Relaxed structures from a DFT study of the etch step CH2F2(g) → CH2 (on 1 Si) + 2 F (each on 1 Si) (CH2F2 breaking its C-F bond) on bare 4H-SiC(11-20)

They can include metastable forms and reference structures, such as a clean host or a free molecule. Learned potentials proposed many of the starting structures, and made any amorphous part.

A slab (C57F2H2Si56), relaxed in r2SCAN+rVV10 with the first 48 atoms held:
117
Lattice="10.6518 0 0 0 10.0683 0 0 0 25" pbc="T T F"
C 5.323 3.176 6
C 10.648 3.176 6
C 0.009 8.21 6
C 5.334 8.21 6
C 3.58 0.685 6.093
C 8.906 0.686 6.093
C 1.751 5.72 6.093
C 7.077 5.72 6.093
Si 0.177 4.915 6.233
Si 5.503 4.915 6.233
Si 5.154 9.95 6.233
Si 10.48 9.95 6.233
Si 3.742 2.418 6.278
Si 9.068 2.418 6.278
Si 1.589 7.452 6.278
Si 6.915 7.453 6.278
Si 2.654 0.008 7.533
Si 7.98 0.009 7.532
C 0.896 0.635 7.545
C 6.222 0.635 7.545
Si 0.884 2.519 7.497
Si 6.21 2.519 7.497
Si 2.677 5.043 7.533
Si 8.003 5.043 7.533
C 4.435 5.669 7.545
C 9.761 5.669 7.545
Si 4.447 7.553 7.497
Si 9.773 7.553 7.497
C 2.646 3.164 7.559
C 7.971 3.164 7.558
C 2.685 8.198 7.559
C 8.011 8.198 7.559
C 3.536 0.614 9.109
C 8.862 0.615 9.109
Si 3.553 2.506 9.117
Si 8.879 2.507 9.117
C 0.009 3.133 9.095
C 5.335 3.133 9.095
Si 0.018 5.021 9.114
Si 5.344 5.021 9.114
C 1.795 5.648 9.109
C 7.121 5.649 9.109
Si 1.778 7.54 9.117
Si 7.104 7.542 9.118
C 5.322 8.167 9.095
C 10.648 8.167 9.095
Si 5.313 10.055 9.114
Si 10.639 10.055 9.114
C 0.886 0.616 10.646
C 6.21 0.615 10.65
Si 0.884 2.511 10.644
Si 6.209 2.508 10.644
C 2.66 3.143 10.644
C 7.985 3.144 10.644
Si 2.669 5.03 10.644
Si 7.994 5.031 10.645
C 4.445 5.652 10.643
C 9.771 5.652 10.645
Si 4.449 7.548 10.644
Si 9.774 7.547 10.645
C 2.671 8.177 10.644
C 7.998 8.178 10.646
Si 2.665 10.064 10.647
Si 7.987 10.065 10.646
C 3.539 0.614 12.182
C 8.862 0.613 12.185
Si 3.554 2.504 12.171
Si 8.88 2.505 12.168
C 0.009 3.133 12.193
C 5.335 3.131 12.192
Si 0.018 5.022 12.174
Si 5.344 5.02 12.171
C 1.794 5.649 12.18
C 7.12 5.649 12.181
Si 1.777 7.542 12.172
Si 7.101 7.543 12.174
C 5.322 8.169 12.19
C 10.646 8.167 12.196
Si 5.317 10.057 12.194
Si 10.64 10.054 12.176
C 0.902 0.635 13.745
C 2.647 3.164 13.728
C 7.97 3.164 13.728
C 4.433 5.667 13.734
C 9.759 5.67 13.745
C 2.685 8.199 13.727
C 8.006 8.196 13.741
Si 2.667 0.011 13.765
Si 7.973 0.008 13.762
C 6.214 0.627 13.768
Si 0.891 2.518 13.787
Si 6.207 2.51 13.785
Si 2.678 5.042 13.754
Si 8 5.043 13.757
Si 4.448 7.553 13.785
Si 9.769 7.554 13.796
Si 3.729 2.41 15.016
Si 9.085 2.422 14.988
Si 5.498 4.921 15.045
Si 6.895 7.444 15.014
Si 1.594 7.456 15.008
Si 0.18 4.92 15.051
Si 10.487 9.951 15.053
C 3.589 0.68 15.203
C 8.913 0.693 15.203
C 1.753 5.723 15.196
C 7.077 5.709 15.205
Si 5.194 9.962 15.163
C 0.005 3.18 15.287
C 5.313 3.181 15.286
C 0.011 8.212 15.292
C 5.315 8.193 15.276
F 6.114 0.26 16.825
H 6.467 2.263 16.989
C 6.58 1.395 17.643
H 7.578 1.08 17.937
F 5.747 1.441 18.674

A slab (C57F2H2Si56), relaxed in r2SCAN+rVV10 with the first 48 atoms held:
117
Lattice="10.6518 0 0 0 10.0683 0 0 0 25" pbc="T T F"
C 5.323 3.176 6
C 10.648 3.176 6
C 0.009 8.21 6
C 5.334 8.21 6
C 3.58 0.685 6.093
C 8.906 0.686 6.093
C 1.751 5.72 6.093
C 7.077 5.72 6.093
Si 0.177 4.915 6.233
Si 5.503 4.915 6.233
Si 5.154 9.95 6.233
Si 10.48 9.95 6.233
Si 3.742 2.418 6.278
Si 9.068 2.418 6.278
Si 1.589 7.452 6.278
Si 6.915 7.453 6.278
Si 2.654 0.008 7.533
Si 7.98 0.009 7.532
C 0.896 0.635 7.545
C 6.222 0.635 7.545
Si 0.884 2.519 7.497
Si 6.21 2.519 7.497
Si 2.677 5.043 7.533
Si 8.003 5.043 7.533
C 4.435 5.669 7.545
C 9.761 5.669 7.545
Si 4.447 7.553 7.497
Si 9.773 7.553 7.497
C 2.646 3.164 7.559
C 7.971 3.164 7.558
C 2.685 8.198 7.559
C 8.011 8.198 7.559
C 3.536 0.614 9.109
C 8.862 0.615 9.109
Si 3.553 2.506 9.117
Si 8.879 2.507 9.117
C 0.009 3.133 9.095
C 5.335 3.133 9.095
Si 0.018 5.021 9.114
Si 5.344 5.021 9.114
C 1.795 5.648 9.109
C 7.121 5.649 9.109
Si 1.778 7.54 9.117
Si 7.104 7.542 9.118
C 5.322 8.167 9.095
C 10.648 8.167 9.095
Si 5.313 10.055 9.114
Si 10.639 10.055 9.114
C 0.886 0.617 10.644
C 6.212 0.617 10.644
Si 0.883 2.512 10.645
Si 6.209 2.512 10.644
C 2.66 3.144 10.645
C 7.986 3.144 10.645
Si 2.667 5.031 10.648
Si 7.995 5.03 10.645
C 4.445 5.651 10.645
C 9.772 5.651 10.645
Si 4.445 7.546 10.645
Si 9.776 7.546 10.645
C 2.67 8.176 10.649
C 7.998 8.178 10.644
Si 2.662 10.062 10.645
Si 7.99 10.065 10.644
C 3.535 0.613 12.182
C 8.864 0.615 12.179
Si 3.551 2.507 12.173
Si 8.882 2.507 12.172
C 0.011 3.132 12.194
C 5.334 3.133 12.194
Si 0.02 5.022 12.176
Si 5.344 5.021 12.174
C 1.795 5.649 12.185
C 7.122 5.648 12.182
Si 1.779 7.542 12.185
Si 7.103 7.541 12.17
C 5.321 8.168 12.194
C 10.649 8.167 12.191
Si 5.311 10.056 12.171
Si 10.64 10.054 12.175
C 0.895 0.631 13.748
C 6.226 0.634 13.739
C 2.644 3.165 13.731
C 7.974 3.163 13.732
C 4.432 5.67 13.744
C 9.766 5.669 13.746
C 2.676 8.189 13.748
C 8.011 8.198 13.724
Si 2.652 0.001 13.759
Si 7.983 0.008 13.753
Si 0.884 2.515 13.794
Si 6.213 2.518 13.79
Si 2.667 5.047 13.77
Si 8.01 5.042 13.757
Si 4.441 7.555 13.788
Si 9.775 7.554 13.788
Si 3.742 2.421 15.006
Si 9.073 2.416 15.011
Si 5.509 4.912 15.04
Si 6.92 7.454 15.003
Si 5.16 9.954 15.046
Si 0.193 4.92 15.055
Si 1.618 7.472 15.095
Si 10.474 9.936 15.054
C 3.587 0.688 15.195
C 8.904 0.684 15.197
C 1.766 5.711 15.23
C 7.077 5.722 15.196
C 5.324 3.176 15.289
C 10.65 3.177 15.288
C 0.003 8.2 15.276
C 5.338 8.212 15.297
F 2.467 8.139 16.737
H 3.34 6.363 17.181
C 3.247 7.335 17.664
H 4.159 7.906 17.805
F 2.511 7.259 18.769

A slab (C57F2H2Si56), relaxed in r2SCAN+rVV10 with the first 48 atoms held:
117
Lattice="10.6518 0 0 0 10.0683 0 0 0 25" pbc="T T F"
C 5.323 3.176 6
C 10.648 3.176 6
C 0.009 8.21 6
C 5.334 8.21 6
C 3.58 0.685 6.093
C 8.906 0.686 6.093
C 1.751 5.72 6.093
C 7.077 5.72 6.093
Si 0.177 4.915 6.233
Si 5.503 4.915 6.233
Si 5.154 9.95 6.233
Si 10.48 9.95 6.233
Si 3.742 2.418 6.278
Si 9.068 2.418 6.278
Si 1.589 7.452 6.278
Si 6.915 7.453 6.278
Si 2.654 0.008 7.533
Si 7.98 0.009 7.532
C 0.896 0.635 7.545
C 6.222 0.635 7.545
Si 0.884 2.519 7.497
Si 6.21 2.519 7.497
Si 2.677 5.043 7.533
Si 8.003 5.043 7.533
C 4.435 5.669 7.545
C 9.761 5.669 7.545
Si 4.447 7.553 7.497
Si 9.773 7.553 7.497
C 2.646 3.164 7.559
C 7.971 3.164 7.558
C 2.685 8.198 7.559
C 8.011 8.198 7.559
C 3.536 0.614 9.109
C 8.862 0.615 9.109
Si 3.553 2.506 9.117
Si 8.879 2.507 9.117
C 0.009 3.133 9.095
C 5.335 3.133 9.095
Si 0.018 5.021 9.114
Si 5.344 5.021 9.114
C 1.795 5.648 9.109
C 7.121 5.649 9.109
Si 1.778 7.54 9.117
Si 7.104 7.542 9.118
C 5.322 8.167 9.095
C 10.648 8.167 9.095
Si 5.313 10.055 9.114
Si 10.639 10.055 9.114
C 0.886 0.617 10.645
C 6.211 0.616 10.646
Si 0.883 2.512 10.645
Si 6.208 2.51 10.644
C 2.66 3.143 10.645
C 7.985 3.144 10.644
Si 2.669 5.03 10.645
Si 7.994 5.03 10.645
C 4.445 5.652 10.644
C 9.771 5.651 10.645
Si 4.449 7.548 10.646
Si 9.774 7.546 10.645
C 2.671 8.178 10.645
C 7.998 8.178 10.646
Si 2.664 10.064 10.646
Si 7.987 10.065 10.645
C 3.539 0.614 12.181
C 8.862 0.614 12.181
Si 3.554 2.505 12.172
Si 8.879 2.506 12.171
C 0.008 3.133 12.195
C 5.335 3.132 12.194
Si 0.018 5.021 12.175
Si 5.344 5.02 12.174
C 1.794 5.648 12.181
C 7.121 5.649 12.181
Si 1.777 7.541 12.172
Si 7.102 7.541 12.173
C 5.323 8.169 12.194
C 10.646 8.167 12.196
Si 5.318 10.059 12.185
Si 10.639 10.056 12.175
C 0.901 0.635 13.742
C 2.645 3.163 13.731
C 7.971 3.164 13.73
C 4.433 5.669 13.741
C 9.759 5.669 13.746
C 2.686 8.199 13.729
C 8.007 8.197 13.736
Si 2.663 0.012 13.761
Si 7.977 0.009 13.757
C 6.218 0.63 13.752
Si 0.885 2.518 13.791
Si 6.21 2.514 13.792
Si 2.678 5.042 13.757
Si 8.001 5.042 13.758
Si 4.449 7.554 13.791
Si 9.769 7.553 13.795
Si 3.735 2.41 15.013
Si 9.071 2.42 15.006
Si 5.5 4.912 15.048
Si 6.902 7.448 15.012
Si 1.59 7.454 15.005
Si 10.485 9.951 15.049
Si 0.178 4.917 15.053
Si 5.19 9.973 15.121
C 3.583 0.676 15.201
C 8.914 0.689 15.193
C 1.752 5.722 15.198
C 7.074 5.715 15.201
C 5.315 3.175 15.287
C 10.651 3.178 15.292
C 0.01 8.212 15.291
C 5.322 8.208 15.289
F 6.083 0.486 16.783
H 5.172 9.037 17.779
F 7.164 8.998 17.947
C 6.028 9.689 17.941
H 5.984 0.312 18.779
